MnFe5Al4 [No. 123] by r²SCAN (remark: doubtful) → volume 12.1 Å³/atom